Within DFT (LDA), Ru4HgPb (space group P-6m2) is found to have a D(E) averaged from about 0.2 eV below to about 0.2 eV above EF of 1.390 states/eV per atom, a spin polarization near the Fermi level of -11.18 % and a largest atomic spin magnetic moment of 0.703 μB. Within DFT-PBE, Cu2PbTiO4 (space group I-4m2) (at 10 GPa) (remark: doubtful) is found to have a D(E) averaged from about 0.2 eV below to about 0.2 eV above EF of 0.268 states/eV per atom. Within DFT-PBEsol, LaIn2Sn (space group P4/mmm) (remark: doubtful: the k-mesh, or the interpolation on it, may be too coarse) is found to have a D(E) averaged from about 0.2 eV below to about 0.2 eV above EF of 0.649 states/eV per atom and an average band velocity magnitude at EF of 4.860 10⁵ m/s. Within rSCAN, Ag5In4Sn (space group Cm) is found to have a D(E) averaged from about 0.2 eV below to about 0.2 eV above EF of 0.317 states/eV per atom. Hf2NO (space group R-3m) was studied in WC, where its D(E) averaged from about 0.2 eV below to about 0.2 eV above EF equals 0.402 states/eV per atom and its average band velocity magnitude at EF equals 6.985 10⁵ m/s. Within DFT (LDA), Ti2Ni2GeSi3 (space group Pm) (+2% biaxial strain in the (001) plane) is found to have a D(E) averaged from about 0.2 eV below to about 0.2 eV above EF of 0.608 states/eV per atom, an E_strained − E_unstrained of 7.028 meV/atom and a mean biaxial stress (tension positive) of 4.117 GPa. L12 Fe3Ga was studied in DFT-PBEsol, where its D(E) averaged from about 0.2 eV below to about 0.2 eV above EF equals 0.514 states/eV per atom, its average band velocity magnitude at EF equals 2.614 10⁵ m/s, its spin polarization near the Fermi level equals -10.06 % and its largest atomic spin magnetic moment equals 2.300 μB. Measurements on Fe3Ga (Fm-3m) find an ordered moment of 2.18 μB (for Fe, 298 K, site D). NbHfTe4 (space group P-6m2) was studied in rev-vdW-DF2, where its D(E) averaged from about 0.2 eV below to about 0.2 eV above EF equals 0.698 states/eV per atom. KCuMoN2 (space group P-4m2) was studied in LAK (remark: doubtful), where its D(E) averaged from about 0.2 eV below to about 0.2 eV above EF equals 0.509 states/eV per atom. Within PBE+D3(BJ), WReSnSe6 (space group Cm) (+1% (001) biaxial strain) (remark: doubtful) is found to have a D(E) averaged from about 0.2 eV below to about 0.2 eV above EF of 0.344 states/eV per atom. Ta2V3CN4 (space group P3m1) (+2.4% (10-10) biaxial strain, out-of-plane dimension fixed) was studied in DFT-PBE, where its D(E) averaged from about 0.2 eV below to about 0.2 eV above EF equals 0.404 states/eV per atom, its E_strained − E_unstrained equals 26.78 meV/atom and its mean biaxial stress (tension positive) equals 17.45 GPa. Hf2Si2PI (space group P4mm) was studied in DFT-PBEsol (remark: doubtful), where its D(E) averaged from about 0.2 eV below to about 0.2 eV above EF equals 0.180 states/eV per atom. Within DFT-PBEsol, PtPdNi2 (space group C2/m) is found to have a D(E) averaged from about 0.2 eV below to about 0.2 eV above EF of 1.500 states/eV per atom, an average band velocity magnitude at EF of 2.577 10⁵ m/s, a spin polarization near the Fermi level of -67.97 % and a largest atomic spin magnetic moment of 0.780 μB. AlTiGeN (space group P-6m2) (at 1.5 GPa) was studied in DFT-r2SCAN (remark: doubtful), where its D(E) averaged from about 0.2 eV below to about 0.2 eV above EF equals 0.295 states/eV per atom. GeSb2S4 (space group R-3m) was studied in optB88-vdW, where its D(E) averaged from about 0.2 eV below to about 0.2 eV above EF equals 0.458 states/eV per atom and its ΔE (vs. R3m phase) equals 237.3 meV/atom. delafossite PtCoO2 (at 3 GPa) was studied in DFT-PBEsol (remark: doubtful), where its D(E) averaged from about 0.2 eV below to about 0.2 eV above EF equals 0.187 states/eV per atom, its ωp ∥ c equals 0.213 eV and its c-axis resistivity–mean free path product equals 6291 10⁻¹⁶ Ω m². SiC (space group P3m1) was studied in DFT-r2SCAN, where its D(E) averaged from about 0.2 eV below to about 0.2 eV above EF equals 0.160 states/eV per atom. VIrSi2 (space group Pmc21) (-2% (001) biaxial strain) was studied in TPSS, where its D(E) averaged from about 0.2 eV below to about 0.2 eV above EF equals 0.500 states/eV per atom. Within DFT-PBEsol, Pd4Co2Si3 (space group Amm2) (opposite spins on successive (010) layers) is found to have a D(E) averaged from about 0.2 eV below to about 0.2 eV above EF of 0.665 states/eV per atom, a largest atomic spin magnetic moment of 0.000 μB and an E − E(FM start) of 6.46 meV per Co atom. Lu (space group P63/mmc) was studied in DFT-PBEsol, where its D(E) averaged from about 0.2 eV below to about 0.2 eV above EF equals 1.638 states/eV per atom, its average band velocity magnitude at EF equals 3.047 10⁵ m/s, its ħω_p (directional average) equals 4.370 eV, its intraband plasma frequency ωp (E ∥ ab) equals 3.703 eV, its ωp ∥ c equals 5.465 eV and its product of resistivity and electron mean free path, averaged over directions equals 9.455 10⁻¹⁶ Ω m². Within DFT-r2SCAN, Ti2NbCN2 (space group P-3m1) (-3% (0001) biaxial strain) (remark: doubtful: the k-mesh, or the interpolation on it, may be too coarse) is found to have a D(E) averaged from about 0.2 eV below to about 0.2 eV above EF of 0.360 states/eV per atom. Ag4AsH (space group R-3m) (on the lattice of Ag4AsF) was studied in DFT-PBEsol, where its D(E) averaged from about 0.2 eV below to about 0.2 eV above EF equals 0.373 states/eV per atom. Within PBEsol+SOC, Al2Ru (space group Fm-3m) is found to have a D(E) averaged from about 0.2 eV below to about 0.2 eV above EF of 0.402 states/eV per atom and an average band velocity magnitude at EF of 7.737 10⁵ m/s. Within DFT-PBE, PtNi3SiGe3 (space group Pm) is found to have a D(E) averaged from about 0.2 eV below to about 0.2 eV above EF of 0.312 states/eV per atom. Within optB88-vdW, Ti3Co3Ge2Si (space group P-6) (at 12 GPa) is found to have a D(E) averaged from about 0.2 eV below to about 0.2 eV above EF of 0.754 states/eV per atom. IrTiSi4 (space group R-3m) (at 2 GPa) was studied in r²SCAN+rVV10, where its D(E) averaged from about 0.2 eV below to about 0.2 eV above EF equals 0.325 states/eV per atom. Within DFT-PBE, FeNiGe2 (space group Pmc21) (-0.75% (001) biaxial strain) is found to have a D(E) averaged from about 0.2 eV below to about 0.2 eV above EF of 0.755 states/eV per atom, a spin polarization near the Fermi level of -52.59 %, a largest atomic spin magnetic moment of 1.187 μB, an E_strained − E_unstrained of 0.762 meV/atom and a mean biaxial stress (tension positive) of -1.176 GPa. Within DFT-PBE, MoCoNiSi6 (space group I4mm) (+3% (001) biaxial strain) is found to have a D(E) averaged from about 0.2 eV below to about 0.2 eV above EF of 0.371 states/eV per atom, an E_strained − E_unstrained of 15.78 meV/atom and a mean biaxial stress (tension positive) of 5.886 GPa. NaZnO4 (space group P2/m) (uniaxial strain ∥ [010]: +1.5%) was studied in DFT-PBEsol, where its D(E) averaged from about 0.2 eV below to about 0.2 eV above EF equals 0.770 states/eV per atom, its E_strained − E_unstrained equals 0.580 meV/atom and its uniaxial normal stress (compression negative) equals 1.080 GPa. Within PW91, CsLaTi2S6 (space group P-6m2) (at 3 GPa) is found to have a D(E) averaged from about 0.2 eV below to about 0.2 eV above EF of 0.279 states/eV per atom. Within LAK, LaIr5 (space group P6/mmm) is found to have a D(E) averaged from about 0.2 eV below to about 0.2 eV above EF of 1.199 states/eV per atom. Ge2Ga2Te5 (space group P-3m1) was studied in rev-vdW-DF2, where its D(E) averaged from about 0.2 eV below to about 0.2 eV above EF equals 0.382 states/eV per atom.